Simulation summary

compound, theory, remark, per-path rate constant for hopping in the lowest-barrier direction at 25 °C [s⁻¹], per-path rate constant for hopping in the lowest-barrier direction at 100 °C [s⁻¹], per-path rate constant for hopping in the lowest-barrier direction at 250 °C [s⁻¹]
one adsorbed Ti atom on an Cu(110) substrate, transition-state theory on PBEsol with r2SCAN+rVV10's prefactor, "the same calculation in r2SCAN+rVV10 missed its lab check on barriers; the adatom is metastable, as it's lower once it enters or rearranges the surface", 1.2e+10, 3.7e+10, 1.3e+11